First-principles data

| Formula | Case | Functional | Remark | Log10 of the net rate per site in s⁻¹, ignoring competing reactions (150 °C) | Log10 of the net rate per site in s⁻¹, ignoring competing reactions (250 °C) | Log10 of the net rate per site in s⁻¹, ignoring competing reactions (350 °C) |
|---|---|---|---|---|---|---|
| amorphous HfO$_{2}$ with 6.7 OH/nm² | reaction O-H* + Hf(NMe2)4 → O-Hf(NMe2)3* + HNMe2 (Hf(NMe2)4 = tetrakis(dimethylamido)hafnium) at a full inhibitor layer of FC6H4NH2 (bound by FC6H4NH2 + OH* → C6H5NF* + H2O; 3.3 per nm²), surface cell area 1.19 nm², p = 10 Pa | transition-state theory on rev-vdW-DF2//r2SCAN+rVV10 | not checked against measurements; a surface atom is drawn up, over an unknown barrier; from a constrained structure, not a true saddle; one patch of a glass that a learned potential made; the inhibitors move aside, over an unknown barrier; with estimated vibrations | -13.2 | -11.7 | -10.7 |